A (10-10) film of Sc2InN (about 14 Å thick (on the ordered crystal's own axes)) was studied in HISS, where its electronic density of states near the Fermi level (within about 0.2 eV) equals 0.457 states/eV per atom.